With r2SCAN, we obtain for a Br-on-B substitution (site 2 of 3) in tetragonal YB4 (P4/mbm, no. 127) (Br doping level: 3.12%) a lattice constant a of 7.205 Å, a c of 4.089 Å, an avg. dopant–NN distance (3 neighbors) of 2.088 Å and a relative change in volume per atom of 4.658 %. Calculations on tetragonal Pb3SnSe2Te2 (P4mm, no. 99) with TASK yield a computed largest gap near EF of 0.469 eV and a computed HOMO-LUMO gap of 0.469 eV. Calculations on a neutral Al-on-Y antisite in Y3AlO (Pm-3m) (40-atom cell) with LDA yield an electronic density of states near the Fermi level (within about 0.4 eV) of 0.575 states/eV per atom. With r2SCAN+rVV10, we obtain for a neutral Cu vacancy (9-fold site) in monoclinic La3Cu3Al (P21/m, no. 11) (relative to the pure elements, supercell of 28 atoms) a formation enthalpy of 0.79 eV. With r2SCAN+D3(BJ), we obtain for rhombohedral InAlSe3 (R3m, no. 160) a frequency of the lowest Γ-point optical mode (negative values denote imaginary frequencies) of 37.23 cm^-1. With HSE06, we obtain for monoclinic ordered Hf0.25Zr0.5Ti0.25SO (C2, no. 5) a computed energy gap of 1.46 eV. With PBEsol+DMFT, we obtain for the (100) surface of Co3PtPd2 (C2/m) (10.9 Å film) a largest long-lived d-shell local moment in the paramagnetic state of 1.845 μ_B and a maximum short-time (τ = 0) d-shell moment of 1.964 μ_B. With BLYP, we obtain for tetragonal Co3Si (100) (I4/mmm, no. 139) (film 7.1 angstroms in thickness) a work function Φ of 4.15 eV. Calculations on the (010) surface of Ta3W2Mo (Cmmm) (6.8 Å film) with PBEsol yield a specific surface energy of 3.17 J/m2. Calculations on a neutral Pd antisite on the Y site in trigonal YPdSn (P31m, no. 157) (relative to the pure elements, supercell of 27 atoms) with optB88-vdW (remark: doubtful: it includes the strain energy of another functional's geometry) yield a formation enthalpy of 2.41 eV. Calculations on tetragonal TaCu5 (101) (P4/mmm, no. 123) (film 5.2 angstroms in thickness) with HSE06 (remark: doubtful: it includes the strain energy of another functional's geometry) yield a specific surface energy of 1.84 J/m2. Calculations on La2Ni2AsP (P-6m2) with TASK yield an electronic density of states near the Fermi level (within about 0.4 eV) of 0.374 states/eV per atom. Calculations on a (110) film of WIr2Al (roughly 10 Å in thickness, outermost Al sites occupied by Ni) with HSE06 yield a work function Φ of 4.96 eV. With N12, we obtain for monoclinic NiCu5Al4 (010) (Cm, no. 8) (film 8.1 angstroms in thickness) (remark: doubtful: it includes the strain energy of another functional's geometry) a specific surface energy of 1.59 J/m2. Calculations on a neutral Al vacancy (site 4 of 7) in tetragonal Hf5Al11 (P4mm, no. 99) (supercell size: 32 atoms) with HSE06 yield an electronic density of states near the Fermi level (within about 0.4 eV) of 0.309 states/eV per atom. With BEEF-vdW, we obtain for a Nb-on-Mo substitution (8-fold site) in tetragonal TaMo4 (I4/mmm, no. 139) (substituted fraction x = 1/20) (remark: doubtful: it includes the strain energy of another functional's geometry) an energy of substitution of -0.30 eV.